Simulation summary

r²SCAN predicts that the Mg12Zn3InSe16(11-20) surface (space group R3m) has a γ_surf of 0.5 J m-2.
r2SCAN+U+rVV10 gives the (111) surface of Ti(OH)4 (space group Fdd2) a γ_surf of 0.5 J m-2.
r2SCAN+rVV10 predicts that the ordered Mg0.25Hg0.75Se(100) surface (space group P-43m) (remark: may be polar) has a γ_surf of 1.3 J m-2.
r²SCAN gives the (010) surface of Ni2AlSi (space group P21) (no spin) a γ_surf of 1.6 J m-2.
r²SCAN predicts that the ordered Hf0.5Zr0.5Ir(010) surface (space group Cmcm) has a γ_surf of 1.8 J m-2.
r²SCAN predicts that the Ca24Sn3XeO32(100) surface (space group P4/mmm) has a γ_surf of 0.6 J m-2.
r2SCAN+U gives the CaCu2O4(211) surface (space group I41/a) a γ_surf of 1.4 J m-2.
r²SCAN predicts that the MgHf(BO3)2(0001) surface (space group R-3) has a γ_surf of 1.2 J m-2.
r²SCAN gives the CaY4Cu4Zn(201) surface (space group P4/m) a γ_surf of 1.2 J m-2.
r2SCAN+rVV10 gives the BiCuRuS4(001) surface (space group P21) a γ_surf of 0.4 J m-2.
r²SCAN gives the AuScS2(01-15) surface (space group R-3m) a γ_surf of 0.6 J m-2.
r²SCAN predicts that the β-NbPd3(021) surface (space group Pmmn) has a γ_surf of 2.1 J m-2.